Calculated properties

* Nb3VC2N2 (R3m): GGA-PBEsol N(E) within ~0.2 eV of EF 0.495 states/eV per atom
* AlNbO4 (aluminum niobate) (P-421m): GGA-PBE calculated energy gap 2.74 eV
* ScTi3N4 (Pm-3m): PET-OMAD-S (machine-learned potential) vL (polycrystal) 9.601 km/s, polycrystalline transverse sound velocity 5.858 km/s, ΘD (elastic) 904.7 K
* SiWO5 (Pm): GGA-PBEsol shortest O–X distance (X in the first shell) 1.662 Å, maximum first-shell bond length around oxygen 1.892 Å